[r2SCAN with semicore states] reduced-density amorphous InGaZnO4 (ρ = 5.24 g cm⁻³), O atom (bonded to 2 In and 1 Zn at 1.91 to 2.13 Å), melt-quench model no. 8, without defects (remark: such values missed their lab check; a learned potential made the glass): electric quadrupole coupling constant C_Q of the O-17 nucleus = 2.58 MHz